Calculated properties

Formula	Space group	System	Method	Remark	Result
H adsorbed on clean NbN(100), coverage 2.6 nm⁻²	-	reaction 1/2 H2(g) → H(surface), 0.78 nm² slab cell	r2SCAN+rVV10	not checked against measurements	mean differential reaction energy over the range from zero to this coverage -0.04 eV; average reaction energy from 1.3 per nm² to this coverage -0.03 eV
SiMe3Cl adsorbed on AlN(0001), with three F for every four top Al atoms	-	coverage 1.00 per nm², reacted: split into SiC3H9 (on F) and Cl (on Al), 1 Si-Cl bond opened	HSE06-D3//r2SCAN+rVV10	not checked against measurements; the slab has an unscreened polarization field; other products may be lower	reaction energy for chemisorption from the gas, with reaction at the surface (negative = exothermic) -2.26 eV
diffusive transport of nickel along the Rh(111)/TiN(111) coincidence interface (TiN terminated by Ti)	-	commensurate 16:13 interface supercell, rotated 13.9°, TiN strained -0.4%/-0.4%	r2SCAN meta-GGA	this method missed its lab check; an idealized interface	energy penalty for substitutional occupancy by Ni relative to its most stable state there 0.00 eV
diamond cubic Si	Fd-3m	Fe interstitial defect complexed with a substitutional Zn dopant (Fe_i–Zn_Si), energetically preferred configuration in each charge state	DD-r2SCAN	-	algebraically smallest eigenvalue of Pij, the elastic dipole tensor, in the 0 charge state (positive if the crystal expands) 2.0 eV; second-largest principal component of the elastic dipole tensor for charge state 0 (positive if the defect expands the lattice) 3.5 eV; largest eigenvalue of the defect force-dipole tensor at charge 0 (positive when the defect expands the lattice) 6.3 eV
4H-SiC	P63mc	C on Si's site next to vanadium (V, which isn't a vacancy) on Si's site, 4H polytype, charge -1, spin 1, on the quasi-cubic site of Si and the quasi-cubic site of Si, about C1 symmetry, nucleus: V with 4 C at 2.01 to 2.05 Å, part of the defect and with the most spin	r2SCAN on HSE06 geometries	not checked against measurements	vanadium-51 quadrupolar coupling CQ -2.45 MHz
amorphous InGaZn4O7 with an amorphous HfO2 overlayer	-	O atom (bonded to 3 Zn at 1.98 to 2.08 Å and 1 In at 2.15 Å; 2.9 Å from the defect's centre; 5.7 Å into the amorphous InGaZn4O7 from the interface) at an O vacancy (charge 0; 5.5 Å into the amorphous InGaZn4O7 from the interface) in a stack	PBEsol ΔSCF on HSE06 geometries	atoms' shifts narrowly missed their lab check; one small model of the interface	O 1s core-level shift (CLS) referenced to the same atom in the defect-free cell 0.00 eV; initial-state contribution to the O 1s core-level shift relative to the same atom without the defect 0.12 eV; final-state component of the O 1s CLS vs. the same atom in the defect-free cell -0.12 eV
single CH4 molecule + free-standing monolayer h-BN with an 16-atom, four-ring pyrene-shaped pore and 10 rim atoms each terminated by one H	-	faces of the relaxed defect differ, and one is labelled the upper face	HSE06-D3(BJ) on r2SCAN+rVV10 geometries	r2SCAN+rVV10 missed its lab check on the few such cases measured	adsorption energy (in its physisorption well on the way in from above, negative if bound) -0.176 eV
zinc-blende Ge0.5Si0.5	-	W substituting for Ge (W_Ge), modeled as ordered, q = -2 defects at 1E20/cm³, no phonon scattering by electrons or holes	r2SCAN + T-matrix and Boltzmann transport	this method missed its lab check on dopants that give free carriers; the real, disordered material conducts heat much less well	average phonon-defect scattering rate at 0.5 THz due to force-constant changes only 0.018 ns⁻¹; average phonon-defect scattering rate at 1 THz due to force-constant changes only 0.28 ns⁻¹; average phonon-defect scattering rate at 1.5 THz due to force-constant changes only 1.4 ns⁻¹; average phonon-defect scattering rate at 2 THz due to force-constant changes only 6.1 ns⁻¹; average phonon-defect scattering rate at 3 THz due to force-constant changes only 71 ns⁻¹; average phonon-defect scattering rate at 4 THz due to force-constant changes only 38 ns⁻¹
amorphous indium gallium oxide with an atomic In:Ga ratio of 2:1	-	O atom (bonded to 4 In; 3.77 Å from the defect) (the lower in coupling of 2 such) at an O vacancy with one H 4.3 Å away (charge -1; as H on metal; the missing O was bonded to 2 In and 1 Ga; the metals nearest to the vacant site are In at 1.8 Å, In at 2.0 Å, In at 2.2 Å, In at 2.3 Å and In at 3.8 Å)	LAK on r2SCAN geometries	such values missed their lab check; a learned potential made the glass; it may ionize in a larger cell; metals trap two of the electrons, and in HSE06 such forms are almost never as stable as charge +1	¹⁷O quadrupolar coupling constant C_Q -2.01 MHz
GaSb (F-43m) with Se on 6.25% of the Sb sites (1.1×10²¹ cm⁻³)	-	periodic array of neutral dopants, at the undoped r2SCAN+rVV10 lattice, no spin-orbit coupling	TASK on r2SCAN geometries	the same calculation in HSE06 missed its lab check; the band is ill-defined at some k-points; the mass is rough, as the band is strongly mixed; the sampled k-points may miss some valleys	m*_opt (electrons) 0.220 m₀; unscreened plasma energy ħω_p 2.63 eV
tin at the Σ3 (111)[1-10] symmetric tilt grain boundary in fcc rhodium	-	1 solute atom per 0.75 nm²	r2SCAN meta-GGA	not checked against measurements; the host has moments that may be an artifact	free-surface segregation energy, ΔE_seg^FS, relative to substitutional solute in bulk Rh, for the lowest-energy site on either fracture surface (negative = segregation favored) -1.34 eV
the aqueous reaction H3PO4 + Sc(OH)2(OScF2(H2O))(H2O) → ScF2(OP(O)(OH)2)(H2O) + Sc(OH)3(H2O)	-	undissociated molecules at 1 mol/L in pure water, no explicit solvent	DLPNO-CCSD(T)/CBS//B3LYP-D4 plus ωB97M-V/SMD solvation	checked against only a few measurements	ΔG at 25 °C -10.8 kJ mol⁻¹
bixbyite In2O3 exposing an adsorbate-free (111) plane	-	Si atom (in F3Si; bonded to 3 F, and to O of the surface) of reacted SiF4 (split into F3Si (on O) and F (on In)), coverage = 0.56/nm2	PBEsol ΔSCF on r2SCAN+rVV10 geometries	its lab check passed, but had no case like this; other products may be lower	Si 2p3/2 core-level binding energy (CLBE, from the surface's pre-adsorption vacuum level, aligned to one measured peak) 108.68 eV
β-Si3N4(0001) slab with 6.0 NH2 and 6.0 NH surface sites per nm²	-	reaction N-Ti(NH2)2(NMe2)* + NH3 → N-Ti(NH2)3* + HNMe2 (co-reactant's ligand exchange; following N-H* + Ti(NMe2)4 → N-Ti(NMe2)3* + HNMe2 and then N-Ti(NMe2)3* + NH3 → N-Ti(NH2)(NMe2)2* + HNMe2 and then N-Ti(NH2)(NMe2)2* + NH3 → N-Ti(NH2)2(NMe2)* + HNMe2; the grafted Ti is bonded to one NH of the surface), A_cell = 1.50 nm²	HSE06-D3(BJ)//r2SCAN+rVV10	-	E_LUMO − E_vac of the slab after reaction, with any gaseous byproduct removed -0.86 eV
amorphous In-Ga-Zn oxide (In:Ga:Zn = 4:1:1)	-	In atom (neighbours O at 2.04, 2.08, 2.15, 2.17 and 2.19 Å; nearest metal Ga at 2.99 Å; 4.38 Å from the defect) at an O vacancy with one H 3.5 Å away (charge 0; as H on metal; the missing O was bonded to 2 In, 1 Ga and 1 Zn; the metals nearest to the vacant site are Zn at 1.9 Å, In at 1.9 Å, Zn at 2.7 Å, In at 2.7 Å and In at 3.5 Å)	LAK on r2SCAN geometries	not checked against measurements; a learned potential made the glass; it may ionize in a larger cell; the isotropic part lacks core polarization; this form is never the stable one in HSE06	¹¹⁵In hyperfine tensor average (Axx + Ayy + Azz)/3 54.9 MHz; ¹¹⁵In HFCC (smallest-magnitude principal component) 53.5 MHz; intermediate-magnitude principal value of the ¹¹⁵In hyperfine tensor 53.7 MHz; largest-magnitude eigenvalue of the In-115 hyperfine matrix 57.5 MHz
Co	P63/mmc	free-standing 0.79 nm thick (0001) film, 4 atomic layers, with 9.6 H atoms/nm² adsorbed in an ordered layer on the top face, 300 K, current along [1-100]	RPBE on rescaled PBEsol geometries	not checked against measurements	G_ball/W (ΔEF = -0.2 eV) 10.4 G₀/nm; G_ball/W (ΔEF = -0.1 eV) 10.4 G₀/nm; G_ball/W (ΔEF = +0.1 eV) 12.1 G₀/nm; G_ball/W (ΔEF = +0.2 eV) 13.1 G₀/nm
dissociation of adsorbed SiH2Cl2 into SiH2Cl* and Cl* on Si-terminated Mo3Si(110) bearing 3.7 PF3 per nm²	-	slab cell with a surface area of 1.35 nm²	harmonic transition-state theory on optB88-vdW//rev-vdW-DF2	the same calculation in rev-vdW-DF2 missed its lab check on clean surfaces' barriers; the layer rearranges into a higher form than its reference, and a lower one may exist	log10 of the reverse rate coefficient in s⁻¹ per surface site at 300 °C, for unit coverages of the reacting species 7.4; base-10 logarithm of the reaction probability per incident gas molecule at 300 °C, if not blocked by the layer -1.6
uncharged aqueous species [WO(C6H4O2)(OH)(H2O)2]	-	distorted octahedral, doublet, ligand bound by 2 phenolic O; ligand, in any protonation state: catecholate	ωB97M-V/SMD//B3LYP-D4 with no outer waters	-	integrated spin density on W 0.97
silicon vacancy near the interface of HfO2/SiO2 on the (110) surface of Si	-	0.8 Å into the Si from interface 1, the upper (110) face of Si against SiO2, at a site bonded to 1 O + 3 Si, Fermi level at the VBM of Si, against Si	HSE06 hybrid DFT	one site in one model; not checked against measurements	defect formation energy E_f for q = +2 2.29 eV
TiB2	P6/mmm	dissolved Au, rich limits set by the pure elements or spontaneous vacancies, ignoring other compounds	optB86b-vdW on r2SCAN geometries	not checked against measurements; may not be converged with the cell's size; this route is in doubt	Ti-rich equilibrium activation enthalpy of interstitial diffusion, with its most stable site as the zero of energy 8.75 eV; B-rich equilibrium activation enthalpy of interstitial diffusion, with its most stable site as the zero of energy 9.76 eV
single Ta adatom on uncoated TiC(100)	-	-	transition-state theory on RPBE with r2SCAN+rVV10's prefactor	the same calculation in r2SCAN+rVV10 missed its lab check on barriers	rate constant k_hop(25 °C) per path, easiest direction 2.6e-06 s⁻¹; rate constant k_hop(100 °C) per path, easiest direction 0.013 s⁻¹; rate constant k_hop(250 °C) per path, easiest direction 230 s⁻¹; rate constant k_hop(400 °C) per path, easiest direction 52000 s⁻¹
reaction HCOOH* → HCO* + OH* on Ru(0001) precovered with 1.3 dmpd per nm²	-	1.59 nm² cell, dmpd: 2,4-dimethylpentadienyl	rev-vdW-DF2	not checked against measurements; an adsorbed state may be short-lived	reaction energy with each species adsorbed separately -0.49 eV
single Nb adatom at a close-packed step of Ni(100)	-	-	transition-state theory on RPBE	the same calculation in r2SCAN+rVV10 missed its lab check on barriers; the adatom is metastable, as it's lower once it enters or rearranges the surface	hopping rate per path for step descent at 25 °C 2e-16 s⁻¹; hopping rate per path for step descent at 100 °C 9.4e-11 s⁻¹; hopping rate per path for step descent at 250 °C 0.00028 s⁻¹; hopping rate per path for step descent at 400 °C 1.1 s⁻¹
amorphous gallium zinc oxide with an atomic Ga:Zn ratio of 1:1	-	Zn atom (bonded to 4 O; 3.74 Å from the defect) at an O vacancy (charge +2; the missing O was bonded to 2 Ga and 1 Zn; nearest metals Ga at 2.7 Å, Ga at 3.2 Å, Ga at 3.3 Å, Zn at 3.4 Å and Ga at 3.5 Å)	LAK on r2SCAN geometries	such values missed their lab check; a learned potential made the glass; includes a lasting rearrangement of the glass	⁶⁷Zn quadrupolar coupling constant C_Q 26.9 MHz